thermal ALD of Ti5Si3 on Si/Ti-terminated Ti5Si3(0001) from TiF4, then SiHCl3, then H2, doses: 10 Pa for 2 s then 100 Pa for 10 s then 100 Pa for 10 s, with 5 s purges | a mean-field microkinetic model on r2SCAN+rVV10//rev-vdW-DF2 (worse than guessing on published processes) (remark: this model missed its lab check; some by-products' volatility is assumed; etching; that may be false, as this functional puts deposition too far uphill) | net Si GPC at 300 °C -0.23 atoms/nm² | net Ti GPC at 300 °C -0.38 atoms/nm²